Simulation summary

YScAuIn [F-43m] / r2SCAN / bare plasma frequency ωpl: 3.99 eV / Fermi velocity vF (rms): 5.25 ×10⁵ m/s / electrical resistivity times electron MFP: 17.0 ×10⁻¹⁶ Ω m²
Mg5MoRh6 [Immm] / r2SCAN / bare plasma frequency ωpl: 3.89 eV / Fermi velocity vF (rms): 4.86 ×10⁵ m/s / electrical resistivity times electron MFP: 16.6 ×10⁻¹⁶ Ω m² / minimum plasma frequency: 3.26 eV / ωp,max: 4.25 eV / resistivity scaling figure of merit ρλ for the best axis: 13.4 ×10⁻¹⁶ Ω m²
tetragonal CuMgLa2 [P4/mmm, #123] / r2SCAN / bare plasma frequency ωpl: 3.93 eV / Fermi velocity vF (rms): 3.75 ×10⁵ m/s / electrical resistivity times electron MFP: 13.6 ×10⁻¹⁶ Ω m² / minimum plasma frequency: 3.83 eV / ωp,max: 3.98 eV / resistivity scaling figure of merit ρλ for the best axis: 12.6 ×10⁻¹⁶ Ω m²
Mg2ZrRh3 [P4/mmm] / r2SCAN / bare plasma frequency ωpl: 4.44 eV / Fermi velocity vF (rms): 6.39 ×10⁵ m/s / electrical resistivity times electron MFP: 17.3 ×10⁻¹⁶ Ω m² / minimum plasma frequency: 4.18 eV / ωp,max: 4.92 eV / resistivity scaling figure of merit ρλ for the best axis: 14.9 ×10⁻¹⁶ Ω m²
tetragonal ZnNi4La2Si3 [P-4m2, #115] / r2SCAN / bare plasma frequency ωpl: 3.89 eV / Fermi velocity vF (rms): 4.29 ×10⁵ m/s / electrical resistivity times electron MFP: 14.5 ×10⁻¹⁶ Ω m² / minimum plasma frequency: 2.85 eV / ωp,max: 4.32 eV / resistivity scaling figure of merit ρλ for the best axis: 11.8 ×10⁻¹⁶ Ω m²
Y4AlGe8 [Pmm2] / r2SCAN / bare plasma frequency ωpl: 3.30 eV / Fermi velocity vF (rms): 5.64 ×10⁵ m/s / electrical resistivity times electron MFP: 28.4 ×10⁻¹⁶ Ω m² / minimum plasma frequency: 1.47 eV / ωp,max: 4.09 eV / resistivity scaling figure of merit ρλ for the best axis: 17.9 ×10⁻¹⁶ Ω m²
orthorhombic CoVTi [Amm2, #38] / r2SCAN / bare plasma frequency ωpl: 1.68 eV / Fermi velocity vF (rms): 1.42 ×10⁵ m/s / electrical resistivity times electron MFP: 27.0 ×10⁻¹⁶ Ω m² / minimum plasma frequency: 1.43 eV / ωp,max: 1.89 eV / resistivity scaling figure of merit ρλ for the best axis: 23.4 ×10⁻¹⁶ Ω m²
monoclinic IrFe [Cm, #8] / r2SCAN / bare plasma frequency ωpl: 3.27 eV / Fermi velocity vF (rms): 2.75 ×10⁵ m/s / electrical resistivity times electron MFP: 13.8 ×10⁻¹⁶ Ω m² / minimum plasma frequency: 1.79 eV / ωp,max: 4.67 eV / resistivity scaling figure of merit ρλ for the best axis: 6.72 ×10⁻¹⁶ Ω m²
orthorhombic Al2Au7Ag2 [Imm2, #44] / r2SCAN / bare plasma frequency ωpl: 6.20 eV / Fermi velocity vF (rms): 9.61 ×10⁵ m/s / electrical resistivity times electron MFP: 12.9 ×10⁻¹⁶ Ω m² / minimum plasma frequency: 5.62 eV / ωp,max: 6.60 eV / resistivity scaling figure of merit ρλ for the best axis: 11.8 ×10⁻¹⁶ Ω m²
tetragonal AuNb2Ti [P4mm, #99] / r2SCAN / bare plasma frequency ωpl: 4.37 eV / Fermi velocity vF (rms): 3.76 ×10⁵ m/s / electrical resistivity times electron MFP: 10.3 ×10⁻¹⁶ Ω m² / minimum plasma frequency: 3.99 eV / ωp,max: 4.55 eV / resistivity scaling figure of merit ρλ for the best axis: 9.65 ×10⁻¹⁶ Ω m²
tetragonal GaPd6Se2 [I4mm, #107] / r2SCAN / bare plasma frequency ωpl: 2.80 eV / Fermi velocity vF (rms): 3.45 ×10⁵ m/s / electrical resistivity times electron MFP: 22.8 ×10⁻¹⁶ Ω m² / minimum plasma frequency: 1.87 eV / ωp,max: 3.16 eV / resistivity scaling figure of merit ρλ for the best axis: 17.7 ×10⁻¹⁶ Ω m²
orthorhombic Al5Cu3La2 [Ibam, #72] / r2SCAN / bare plasma frequency ωpl: 3.99 eV / Fermi velocity vF (rms): 5.09 ×10⁵ m/s / electrical resistivity times electron MFP: 16.9 ×10⁻¹⁶ Ω m² / minimum plasma frequency: 3.85 eV / ωp,max: 4.23 eV / resistivity scaling figure of merit ρλ for the best axis: 16.3 ×10⁻¹⁶ Ω m²